Calculated properties

Calculations on the reaction Mo(C6H6)(C6H6·H)* + H2 → MoH(C6H6)(C6H6·H)* + H* (with that H on an atom that held the fragment, and then MoC12H14 leaves to the gas) on amorphous SiO2 with 4.1 OH per nm², carrying the product of O-H* + Mo(C6H6)2 → O-Mo(C6H6)(C6H6·H)* (1.45 nm² cell, gas at 10 Pa) with transition-state theory on r²SCAN+rVV10 (remark: not checked against measurements; a lower path may exist; one patch of a glass that a learned potential made; the precursor's own reaction is doubtful; the slab has a lower form; with estimated vibrations) yield a Arrhenius activation energy of the reaction from the adsorbed state (250 °C) of 0.69 eV, a log10 of the prefactor of the reaction from the adsorbed state in s⁻¹ (250 °C) of 11.7, a log10 of the rate constant of the reaction from the adsorbed state in s⁻¹ (250 °C) of 5.1, a log10 of the reverse rate constant in s⁻¹ (250 °C) of 6.6 and a log10 of the reaction probability per collision (250 °C) of -8.3.

Calculations on the reaction N-H* + Ru(EtCp)(dmpd) → N-Ru(EtCp)* + Hdmpd (Ru(EtCp)(dmpd) = (2,4-dimethylpentadienyl)(ethylcyclopentadienyl)ruthenium) at a full inhibitor layer of butanal (bound by butanal → C4H8O*; 0.9 per nm²) on amorphous Si3N4 with 4.3 NH2 and 4.3 NH per nm² (1.16 nm² cell, gas at 10 Pa) with transition-state theory on HSE06-D3(BJ)//r²SCAN+rVV10 (remark: not checked against measurements; crowded by its periodic images; from a constrained structure, not a true saddle; its edge-sharing tetrahedra may be unusually reactive; one patch of a glass that a learned potential made; the slab has a lower form; with estimated vibrations) yield a Arrhenius activation energy of the reaction from the adsorbed state (250 °C) of 1.73 eV and a log10 of the rate constant of the reaction from the adsorbed state in s⁻¹ (250 °C) of -2.4.